crystal; space group; method; calculated maximum gap around the Fermi energy [eV]; calculated E_LUMO − E_HOMO [eV]
Ga7InSe4S4; Pm; HSE06+D3(BJ); 2.012; 2.012